First-principles data

With r2SCAN, we obtain for a free-standing [110] nanowire (d = 0.47 nm) of titanium trialuminide in I4/mmm, No. 139 (D022 structure, 6 atoms per repeat, as Al4Ti2) (remark: partly reconstructed from the ideal cut; magnetic here, unlike the bulk, perhaps spuriously) a mean change in bond length on relaxing from the ideal cut of -0.6 % and a largest distance between nuclei across the wire of 3.4 Å.
Calculations on a free-standing 1.91 nm diameter [110] nanowire of CoAl in Pm-3m (102 atoms per repeat, as Al51Co51) with PBEsol yield a mean change in bond length on relaxing from the ideal cut of -0.5 % and a largest distance between nuclei across the wire of 18.5 Å.